Computed values

formula  system  functional  remark  result
monoclinic hafnia  nitrogen–tantalum defect pair (N_{O}–Ta_{Hf}), O site with Hf coordination number 4 and average bond distance 2.20 Å, supercell moment 0 μB for charge 0, 1 μB for charge -1  DD-r2SCAN  the host also self-traps holes; such values missed their lab check  emission FWHM at 0 K for hole capture in charge state -1 0.54 eV
silicon-I  ruthenium interstitial (Ru_{i}), spin state with total moment 1 μB for defect charge +1 and 2 μB for defect charge 0  DD-r2SCAN  such values missed their lab check  emission bandwidth at 0 K for electron capture by a center of charge +1 0.05 eV